compound, space group, system, theory, remark, highest phonon wavenumber at q = 0 (without LO–TO splitting) [cm-1]
BeCd3Te3S, Cm, -, PET-MAD-S 1.6 (machine-learned potential), without LO-TO splitting, 505
IMgRbTe, "P3m1, No. 156", -, GGA-PBEsol, without LO-TO splitting, 268
CdHg₃Te₆Zn₂, "P3m1, No. 156", -, GGA-PBEsol, without LO-TO splitting, 182
TiZnZr₄, "P4/mmm, No. 123", -, r²SCAN, without LO-TO splitting, 217
Co₂MnPb, "Fm-3m, No. 225", -, PET-OMat-S (machine-learned potential), without LO-TO splitting, 215
GeRu₅, "P2/m, No. 10", -, r²SCAN, without LO-TO splitting, 244
AlCu₂InS₄, "I-42m, No. 121", -, r²SCAN+D3(BJ)-ATM, without LO-TO splitting, 459
BaO₅Sr₄, "C2/m, No. 12", -, GGA-PBEsol, without LO-TO splitting, 403
Cl₆Cs₂HgSr, "Fm-3m, No. 225", -, GGA-PBEsol, without LO-TO splitting, 280
Cu₁₀InSn, "C2/m, No. 12", ε_biax = -0.8% in the (010) plane, PET-MAD-S 1.6 (machine-learned potential), without LO-TO splitting, 234
tetragonal CHN, I4mm, at 1.5 GPa, rVV10, without LO-TO splitting, 3104
SSe₂TeZn₄, "Cmmm, No. 65", -, HSE, without LO-TO splitting, 209
CsRbSe, "F-43m, No. 216", -, GGA-PBEsol, without LO-TO splitting, 95
Ir₂La₂Ni, "Immm, No. 71", ε_biax = +1.5% in the (001) plane, GGA-PBEsol, without LO-TO splitting, 218
InN₂Sc, "P3m1, No. 156", -, LDA, without LO-TO splitting, 576
Al₄LaY, "F-43m, No. 216", -, r²SCAN, without LO-TO splitting, 354